FeThAsN (P4/nmm, no. 129)
functional: r2SCAN
vibrational free energy (298 K): -2 meV/atom

ScLaS₃ (Pnma, no. 62)
functional: r2SCAN + SOC
undoped Seebeck coefficient with scattering by density of states (900 K): 936 μV/K

Au₂Pd₅Ni₂ (P1̄, no. 2)
functional: r2SCAN + SOC
orbital moments (spins along [−0.15 1 −0.29], Ni): 0.072 μB
orbital moments (spins along [−0.15 1 −0.29], Au): 0.012 μB
orbital moments (spins along [1 0.26 0.48], Ni): 0.073 μB
orbital moments (spins along [1 0.26 0.48], Au): 0.012 μB

amorphous Fe₄₁P₂₂Zr₁₉Co₁₈
functional: r2SCAN
remark: a learned potential made the glass; the density missed its lab check
mean coordination by solid-angle shells: 11.820
mean bond length by solid-angle shells: 2.667 Å

CuKS (Pnma, no. 62)
functional: r2SCAN + SOC
undoped Seebeck coefficient (a, 900 K): -1140 μV/K
undoped Seebeck coefficient (b, 900 K): -173 μV/K
undoped Seebeck coefficient (c, 900 K): -1128 μV/K

TeSe (P1)
functional: r2SCAN + SOC
remark: The undoped crystal's own electrons and holes change the coefficient by 10 μV/K or more up to 10¹⁸ per cm³ at 600 K and up to 10¹⁹ at 900 K, and the second set's often at heavier doping and lower temperature too. Those values hang on the gap, and on giving electrons and holes the same relaxation time. r2SCAN usually makes a gap too narrow. HSE06 gives these bands a gap of 0.86 eV
undoped Seebeck coefficient (best conducting, 300 K): -114 μV/K
undoped Seebeck coefficient (best conducting, 600 K): 51 μV/K
undoped Seebeck coefficient (second, 900 K): 17 μV/K

amorphous W₂₅O₇₅, manganese atom occupying a tungsten site (Mn_W)
functional: HSE06
remark: this method missed its lab check; a learned potential made the glass
standard deviation over sites of the vertical level above valence band (charge -2 to -1): 0.47 eV
standard deviation over sites of the vertical level above valence band (charge -3 to -2): 1.21 eV
standard deviation over sites of the vertical level above valence band (charge -4 to -3): 0.35 eV

SnSe monolayer contacted by Ti(0001)
functional: r2SCAN+rVV10
remark: the sheet didn't stay whole
spacing: 1.886 Å

Na2CeYF8 (I-4m2)
functional: HSE06
calculated least direct gap: 4.75 eV

Cr2Rh5Ir (Amm2)
functional: r2SCAN + SOC
magnetic anisotropy energy: 0.78 meV per magnetic atom

monoclinic hafnium(IV) oxide (P2₁/c, no. 14), boron atom occupying a hafnium lattice site (B_Hf)
functional: r2SCAN with HSE06 band edges
relaxation energy (electron capture at charge 0): 1.27 eV

Ga₂MnTe₃S (P1, no. 1)
functional: r2SCAN+rVV10
rms displacement at 298 K (Te, a): 0.112 Å
rms displacement at 298 K (Te, b): 0.114 Å
rms displacement at 298 K (Te, c): 0.116 Å
rms displacement at 298 K (S, a): 0.119 Å
rms displacement at 298 K (S, b): 0.115 Å
rms displacement at 298 K (S, c): 0.108 Å

NbLaCa₂O₆ (R3, no. 146), tungsten atom occupying a niobium lattice site (W_Nb)
functional: r2SCAN with HSE06 band edges
transition level above valence band (+1/0): 4.14 eV
transition level below conduction band (+1/0): 1.18 eV
transition level above valence band (0/-1): 4.57 eV
transition level below conduction band (0/-1): 0.76 eV
transition level above valence band (-1/-2): 4.90 eV
transition level below conduction band (-1/-2): 0.42 eV

CoFeS4 (P21/c)
functional: r2SCAN + SOC
magnetic anisotropy constant: 0.13 MJ/m³
magnetic anisotropy energy: 0.065 meV per magnetic atom

CuAl3As2Se2 (P-4m2)
functional: r2SCAN
remark: signs depend on the cell's orientation
ions' part of the Pockels coefficient (r51): 0.04 pm/V
ions' part of the Pockels coefficient (r13): 0.33 pm/V

HgMgCs₂I₆ (P1, no. 1)
functional: r2SCAN+rVV10
field gradient Vzz (Hg): -19.6 ×10²¹ V/m²
field gradient's asymmetry (Hg): 0.89